Calculated properties

| Compound | Space group | System | Theory | Remark | Result |
|---|---|---|---|---|---|
| CaScAu2Ga2 | #164 | at 4 GPa | PET-OMAD-S (machine-learned potential) | without LO-TO splitting | top zone-centre optical mode 239 cm⁻¹ |
| Na2YBiSe4 | #10 | - | DFT-PBEsol | - | lowest zone-center optical phonon frequency (negative if imaginary) 52.32 cm⁻¹; average ε∞ 7.889; long-wavelength refractive index n∞ averaged over polarisation directions 2.809 |
| Rb2AgSb | #63 | - | MACE-MPA-0 (machine-learned potential) | - | bulk modulus K 16 GPa |
| K3NaMoWO8 | P3m1 | +0.5% uniaxial strain along [11-20] | hybrid DFT (HSE06) | - | lowest zone-center optical phonon frequency (negative if imaginary) -25.71 cm⁻¹ |
| Li2Ba2ZrSeS4 | #12 | - | hybrid DFT (HSE06) | - | calculated VBM–CBM gap 1.45 eV |
| TiAgZn2 | #225 | - | hybrid DFT (HSE06) | - | electronic density of states near the Fermi level (within about 0.2 eV) 0.469 states/eV per atom; avg. Fermi velocity vF 4.760 10⁵ m/s |
| Ti3Nb3Au2 | #155 | - | DFT-PBEsol | without LO-TO splitting | top zone-centre optical mode 325 cm⁻¹ |
| Fe2RuGa3 | #123 | - | SevenNet-l3i5 (machine-learned potential) | - | mean atomic volume 12.7 Å^3/atom |
| BaPb2V6O18 | #5 | - | hybrid DFT (HSE06) | - | highest Γ-point phonon frequency of the simulation cell 1022 cm⁻¹ |
| CoNi4 | Immm | - | HISS | doubtful: the cell isn't fully relaxed | calculated VBM–CBM gap 0.00 eV |
| BaMgBiF | #129 | - | DFT-PBEsol | - | lowest zone-center optical phonon frequency (negative if imaginary) 58.55 cm⁻¹ |
| RbIn4I5 | #87 | - | PBE0+SOC | without LO-TO splitting | top zone-centre optical mode 97 cm⁻¹ |
| ReSn2S2Se4 | P3m1 | - | MS-B86bl | doubtful: it includes the strain energy of another functional's geometry | E_f -0.08 eV/atom |
| Ca2Pb3O8 | #12 | at 5 GPa | hybrid DFT (HSE06) | - | calculated lowest direct band-gap energy E_dir 2.823 eV |
| RuCoNiAl3 | #99 | +2% biaxial strain in the (110) plane | DFT-PBEsol | without LO-TO splitting | top zone-centre optical mode 370 cm⁻¹ |
| Ti4ZnInP2 | #187 | - | optB88-vdW | - | E_f -0.64 eV/atom |
| HfSn2S3Se3 | R3 | - | HISS | - | calculated VBM–CBM gap 1.43 eV |
| LaCuZnGa2 | #119 | - | DFT-PBEsol | - | E_f -0.49 eV/atom |
| cubic cesium potassium antimonide | - | -1% biaxial strain in the (001) plane | AM05 | - | mean atomic volume 40.1 Å^3/atom |
| Co4Ni5 | I4/mmm | - | DFT-PBEsol | - | lowest zone-center optical phonon frequency (negative if imaginary) 185.6 cm⁻¹ |
| chalcopyrite zinc tin nitride | - | at 2.5 GPa | DFT (LDA) | without LO-TO splitting | top zone-centre optical mode 657 cm⁻¹ |
| SrNbNO2 | #99 | +3% shear strain between [100] and [001] | PET-OMAD-S (machine-learned potential) | - | elastic strain energy 2.781 meV per atom; τ 2.124 GPa |
| Ag2CuIn | #123 | - | r²SCAN+rVV10 | - | E_f 0.02 eV/atom |
| TaMoVCrC2 | #99 | - | hybrid DFT (HSE06) | - | lowest zone-center optical phonon frequency (negative if imaginary) 152.0 cm⁻¹ |